{"formula": "BaSrIr2Ge6", "sg": "Amm2", "xc": "rev-vdW-DF2", "remark": "doubtful: it includes the strain energy of another functional's geometry", "energy of mixing from BaIrGe3 and SrIrGe3 in the I4mm structure [meV/atom]": 1.522}